| Compound | Symmetry | Case | Functional | Remark | Result |
|---|---|---|---|---|---|
| ordered W0.5Mo0.5O3 | - | free-standing 2D crystal, +2.4% biaxial strain in its plane | DFT-PBE | - | energy relative to the unstrained cell 17.18 meV/atom; mean in-plane stress, positive in tension 6.502 N/m |
| ordered Ga0.5Al0.5As0.5Sb0.5 | P3m1 | - | DFT (LDA) | - | lowest optical phonon at the zone centre (negative if imaginary) 47.47 cm⁻¹ |
| Ga3AlAsP2Sb | Aem2 | - | DFT (LDA) | doubtful: it includes the strain energy of another functional's geometry | energy relative to the Pmm2 order -12.68 meV/atom |
| HfO4Sn | Cmmm | +3% biaxial strain in the (001) plane, other dimensions held | DFT-r2SCAN | - | mean electronic relative permittivity 4.349 |